DFT results

With DFT (PBEsol), we obtain for Ga$_{3}$PAs$_{2}$ in I$\bar{4}$m2, no. 119 a K$_{0}$ of 74 GPa. Calculations on NbRu$_{2}$CoAl$_{2}$ in Pmma, no. 51 with MS-B86bl yield an atomic volume of 13.7 Å^3/atom. With DFT (PBEsol), we obtain for IrCoSi in P4/nmm, no. 129 an electronic density of states near the Fermi level (within about 0.2 eV) of 1.182 states/eV per atom. Calculations on Nb$_{2}$Ag in I4/mmm, no. 139 with MACE-MPA-0 (machine-learned potential) yield a ΔH$_{f}$ of 0.09 eV per atom. Calculations on MgTaCo6 in P4/mmm with HSE06 hybrid DFT yield a calculated electronic band gap of 0.00 eV. Calculations on NbNi2Al5 in I4/mmm with MACE-MPA-0 (machine-learned potential) yield a C44 of 110.5 GPa, a Poisson's ratio from the Hill-averaged bulk and shear moduli of 0.243, a speed of sound (longitudinal, polycrystalline) of 7.270 km/s, a transverse elastic wave velocity in the polycrystal of 4.237 km/s and a Debye temperature from elastic constants of 582.8 K. Calculations on Pb$_{3}$MgS$_{4}$ in P4/mmm, no. 123 (+3% biaxial strain in (001), no Poisson relaxation) with r2SCAN meta-GGA yield a hole effective mass m$_{h}$* harmonically averaged over directions of 0.174 m_0, a strain-induced change in total energy of 19.07 meV atom⁻¹ and an average in-plane stress (tensile positive) of 3.806 GPa. Calculations on Co$_{2}$PdSe$_{4}$ in P1, no. 1 (ordered variant in P1) with HSE06 hybrid DFT yield an electronic density of states near the Fermi level (within about 0.4 eV) of 0.274 states/eV per atom. Calculations on LaGe$_{4}$C$_{4}$ in P$\bar{6}$m2, no. 187 with N12 yield a calculated electronic band gap of 0.00 eV. Calculations on ordered Sc$_{0.5}$Ga$_{0.5}$Y$_{3}$N$_{4}$ in P3m1, no. 156 with r2SCAN meta-GGA yield a calculated direct gap E$_{g}$,dir of 1.455 eV. Calculations on rubidium chloride in R3m, no. 160 with HISS yield a calculated direct gap E$_{g}$,dir of 6.660 eV and a hole effective mass m$_{h}$* harmonically averaged over directions of 1.957 m_0. In experiments on RbCl (NaCl type, Fm-3m), the band gap is 8.2 eV. Calculations on Ti2Co3Al in R-3m with BEEF-vdW yield an atomic volume of 12.9 Å^3/atom.